First-principles data

WGeSi (C2/m) by DFT (PBEsol) => ΔH_f -0.23 eV atom⁻¹
Cd4TeSSe2 (Cm) by PBE+D3(BJ) (remark: doubtful: it includes the strain energy of another functional's geometry) => ΔH_f -0.51 eV atom⁻¹
CoCuGa3 (P3m1) by DFT (PBE) => ΔH_f -0.22 eV atom⁻¹
Pb5SeTe4 (C2/m) by DFT (PBE) => ΔH_f -0.44 eV atom⁻¹
ZrTiGe2Si2 (F222) by r2SCAN+rVV10 (remark: doubtful: it includes the strain energy of another functional's geometry) => ΔH_f -0.47 eV atom⁻¹
HfTaC2 (Cm) by r2SCAN+rVV10 (remark: doubtful: it includes the strain energy of another functional's geometry) => ΔH_f -1.00 eV atom⁻¹
MgCdZn2O4 (P3m1) by DFT (PBE) => ΔH_f -1.59 eV atom⁻¹
TiGaCl6 (R3) by DFT (PBEsol) (remark: doubtful: it includes the strain energy of another functional's geometry) => ΔH_f -1.42 eV atom⁻¹
D022-TiGa3 by DFT (PBE) => ΔH_f -0.38 eV atom⁻¹
Sr2HfRuO6 (I4/m) by optB88-vdW => ΔH_f -2.93 eV atom⁻¹
L12 Ag3Au (Pm-3m) by PET-OMAD-S (machine-learned potential) => ΔH_f -0.04 eV atom⁻¹
Ge2SeTe (P21/m) by r2SCAN+rVV10 => ΔH_f -0.10 eV atom⁻¹
CoPtNi2Si4 (Pm) by DFT-LDA (remark: doubtful: it includes the strain energy of another functional's geometry) => ΔH_f -0.65 eV atom⁻¹
TaNbN2 (Imm2) by DFT (PBEsol) => ΔH_f -1.37 eV atom⁻¹
Sr3Zn6Sb2As4 (C2/m) by PET-OMAD-S (machine-learned potential) => ΔH_f -0.59 eV atom⁻¹
In4AlAs5 (R3m) by DFT (PBEsol) (remark: doubtful: it includes the strain energy of another functional's geometry) => ΔH_f -0.22 eV atom⁻¹
Zn4Sn2SiGeN8 (P1) by PET-OMAD-S+D3(BJ) (machine-learned potential) => ΔH_f -0.41 eV atom⁻¹
Mg2HgZnO4 (Amm2) by r2SCAN meta-GGA => ΔH_f -1.83 eV atom⁻¹
LuYIr6B4 (P6/mmm) by DFT (PBE) => ΔH_f -0.65 eV atom⁻¹
ZrTiSiGe (P21/m) by PET-MAD-S 1.6 (machine-learned potential) => ΔH_f -0.80 eV atom⁻¹
Rh2O3(II)-type aluminum oxide by r2SCAN meta-GGA (remark: doubtful: it includes the strain energy of another functional's geometry) => ΔH_f -3.20 eV atom⁻¹ [experiment: Al2O3 (corundum, R-3c): formation enthalpy = -1675.7 kJ/mol (single crystal, 298.15 K, combustion calorimetry)]
HgZn3S2Se2 (Amm2) by DFT (PBEsol) => ΔH_f -0.57 eV atom⁻¹
niobium(V) oxide (Pbam) by rSCAN (remark: doubtful: it includes the strain energy of another functional's geometry) => ΔH_f -2.86 eV atom⁻¹ [experiment: Nb2O5 (phase not stated): formation enthalpy = -455.2 kcal/mol (298 K, combustion calorimetry)]
Sn2Si3Ge5 (Imm2) by r2SCAN meta-GGA => ΔH_f 0.06 eV atom⁻¹